Simulation summary

crystal, symmetry, case, theory, result
ordered ZrSe0.5S0.5, "Imma, No. 74", -, SOGGA, density of states within about 0.4 eV of the Fermi level 0.602 states/eV per atom
NbRuIr2, P4/mmm, "Ni substituting for Ir, 1 in 16", r2SCAN, lattice constant a 3.867 Å; lattice constant c 3.907 Å; mean distance from the doped site to its 12 nearest neighbours 2.725 Å; change in volume per atom -0.640 %